Calculated properties

At the HSE06 ΔSCF on r2SCAN+rVV10 geometries level, a surface Hf atom (bonded to 6 O; 0.8 Å below the adsorbate-free surface's top heavy atom) beside reacted HF (split into F (on Hf) and H (on O)) on clean m-HfO2(001) (adsorbate coverage of 0.95 per nm²) (remark: its lab check passed, but had no case like this; the surface is metastable, as it has a lower form; other products may be lower; less sure for a transition metal in a compound) shows a Hf 4f7/2 relative binding energy (substrate line set to zero) of 0.09 eV.